Calculated properties

| Compound | Symmetry | Case | Theory | Remark | Defect formation enthalpy ΔHf [eV] |
|---|---|---|---|---|---|
| Ga7P2AsSb4 | R3m | neutral P interstitial, 42-atom cell, from the pure elements | LDA | doubtful: it includes the strain energy of another functional's geometry | 1.6 |